First-principles data

DD-r2SCAN gives an aluminum interstitial (Al_i) in wurtzite AlN (net spin moment: 0 μB for charge +3, 1 μB for charge +2, metastable defect configuration for charge +2) (remark: one charge is never the lowest (negative U); one vibration describes it poorly; such values missed their lab check) a Huang–Rhys S of the final charge state +3 after a vertical transition at the geometry of charge state +2 of 46, an effective phonon energy ħΩ in charge state +3, along the +3/+2 configuration coordinate of 36 meV, an effective phonon energy ħΩ in charge state +2, along the +3/+2 configuration coordinate of 31 meV and a FWHM at 0 K of the luminescence from hole capture by a centre of charge +2 of 0.47 eV. r2SCAN gives nickel substituting for yttrium (Ni_Y) in cubic Y2O3 in Ia-3, #206 (on Y bonded to 6 O at 2.28 Å on average, magnetization 2 μB per cell at charge -1 and 1 μB per cell at charge -2, not the lowest-energy form at charge -2) (remark: one vibration describes it poorly; from an extrapolated curve; such values missed their lab check) a Huang–Rhys S of the final charge state -2 after a vertical transition at the geometry of charge state -1 of 71. HISS predicts that an interstitial boron atom (B_i) in alpha-quartz SiO2 (net spin moment: 1 μB for charge 0, 0 μB for charge -1, metastable defect configuration for charge -1) (remark: one charge is never the lowest (negative U); a lower electronic state was found; one vibration describes it poorly; such values missed their lab check) has a Huang–Rhys S of the final charge state 0 after a vertical transition at the geometry of charge state -1 of 100, an effective phonon energy ħΩ in charge state 0, along the 0/-1 configuration coordinate of 24 meV, a Huang–Rhys S of the final charge state -1 after a vertical transition at the geometry of charge state 0 of 53, an effective phonon energy ħΩ in charge state -1, along the 0/-1 configuration coordinate of 39 meV and a FWHM at 0 K of the luminescence from hole capture by a centre of charge -1 of 0.66 eV. r2SCAN predicts that boron substituting for beryllium (B_Be) in α-BeO (net spin moment: 1 μB for charge -2, 0 μB for charge -3, metastable defect configuration for charge -2) (remark: one charge is never the lowest (negative U); one vibration describes it poorly; such values missed their lab check) has a Huang–Rhys S of the final charge state -2 after a vertical transition at the geometry of charge state -3 of 34, an effective phonon energy ħΩ in charge state -2, along the -2/-3 configuration coordinate of 65 meV, a Huang–Rhys S of the final charge state -3 after a vertical transition at the geometry of charge state -2 of 32, an effective phonon energy ħΩ in charge state -3, along the -2/-3 configuration coordinate of 72 meV and a FWHM at 0 K of the luminescence from hole capture by a centre of charge -3 of 0.72 eV. HISS predicts that zinc substituting for hafnium (Zn_Hf) in tetragonal HfSiO4 in I4_1/amd, #141 (net spin moment: 0 μB for charge 0, 1 μB for charge -1, metastable defect configuration for charge -1) (remark: a lower electronic state was found; one charge is never the lowest (negative U); one vibration describes it poorly; such values missed their lab check) has a Huang–Rhys S of the final charge state 0 after a vertical transition at the geometry of charge state -1 of 36, an effective phonon energy ħΩ in charge state 0, along the 0/-1 configuration coordinate of 92 meV, a Huang–Rhys S of the final charge state -1 after a vertical transition at the geometry of charge state 0 of 160 and an effective phonon energy ħΩ in charge state -1, along the 0/-1 configuration coordinate of 32 meV. HISS predicts that an oxygen antisite on the nitrogen site (O_N) in sinoite (Si2N2O) (μ_tot(q = +1) = 0 μB, μ_tot(q = 0) = 1 μB) (remark: one charge is never the lowest (negative U); one vibration describes it poorly; such values missed their lab check) has a Huang–Rhys S of the final charge state +1 after a vertical transition at the geometry of charge state 0 of 50, an effective phonon energy ħΩ in charge state +1, along the +1/0 configuration coordinate of 60 meV, an effective phonon energy ħΩ in charge state 0, along the +1/0 configuration coordinate of 46 meV and a FWHM at 0 K of the luminescence from hole capture by a centre of charge 0 of 0.65 eV. DD-r2SCAN predicts that C on Si's site in β-Si3N4 in P63/m (net spin 1 μB at charge +1 and 0 μB at charge 0) (remark: one vibration describes it poorly; from an extrapolated curve; such values missed their lab check) has a Huang–Rhys S of the final charge state +1 after a vertical transition at the geometry of charge state 0 of 31. r2SCAN gives the bismuth–bismuth complex (Bi_Si–Bi_Si) in diamond cubic Si in Fd-3m, #227 (μ_tot(q = +1) = 1 μB, μ_tot(q = 0) = 0 μB) (remark: one charge is never the lowest (negative U); it has rearranged away from the named sites; the pair isn't bound at some charges; one vibration describes it poorly; such values missed their lab check) a Huang–Rhys S of the final charge state +1 after a vertical transition at the geometry of charge state 0 of 50, an effective phonon energy ħΩ in charge state +1, along the +1/0 configuration coordinate of 7 meV, an effective phonon energy ħΩ in charge state 0, along the +1/0 configuration coordinate of 7 meV and a FWHM at 0 K of the luminescence from hole capture by a centre of charge 0 of 0.08 eV.